Computed values

formula; case; theory; remark; transition level above valence band (+1/0) [eV]; transition level below conduction band (+1/0) [eV]
t-zirconium(IV) oxide; interstitial Li atom (Li_{i}); DD-RSH-CAM; "a lower state may be missing; this method missed its lab check"; 6.28; 0.38